Calculated properties

Crystal & Case & Method & Remark & EB(N 1s) (adsorbate-free surface E_vac = 0, calibrated to one experimental line) [eV] \\
\hline
bare m-HfO2(-111) surface & N atom (in C2H6N; bonded to 2 C, and to Hf of the surface; N-C 1.47 Å, N-surface Hf 2.14 Å) of the adsorbed product of the step Hf(NMe2)3* → Hf(NMe2)2* + NMe2* (earlier: Hf(NMe2)4 dissociates at its bond to NMe2), surface concentration Γ = 0.76 nm⁻² & PBEsol ΔSCF on r2SCAN+rVV10 geometries & its lab check passed, but had no case like this; the product may have lower forms & 403.16 \\